{"compound": "Ag", "system": "substitutional Ni dopant (Ni_Ag), 1 in 27", "method": "GGA-PBE", "remark": "doubtful", "substitution energy [eV]": 0.62}